Computed values

Calculations on crystalline Nb3W on amorphous HfO2 with 7 O/nm² between them with r2SCAN with HSE06 band edges (remark: a learned potential made the glass; doubtful) yield a hole barrier of 3.756 eV.